DFT results

1. bare Ge(100), with buckled dimers (p(2×2)), surface Ge atom (bonded to 3 Ge, and to Cl of the adsorbate; 0.6 Å below the adsorbate-free surface's top heavy atom; one of 4 alike) beside intact adsorbed MoOCl4, coverage 0.78 per nm²: PBEsol ΔSCF on r2SCAN+rVV10 geometries (remark: its lab check passed, but had no case like this; a 3p hole stands in for the 3d one; at best metastable, as a reacted form is lower) Ge 3d5/2 binding energy (referenced to the vacuum level of the adsorbate-free surface, calibrated to one measured line) 34.23 eV, EB(Ge 3d5/2) − EB(substrate Ge 3d5/2) 0.41 eV